Computed values

We ran TASK on V_O with added H near the a-ZrO2/a-Al2O3 interface (a-ZrO2 side of interface 1, d = 0.6 Å) (remark: one site in one model; the glass itself may hold the carrier; a nearby site is lower; a lower state of another sort isn't counted; the same calculation in HSE06 missed its lab check) and found that its defect level (+1/0) above EV of a-ZrO2 is 3.94 eV.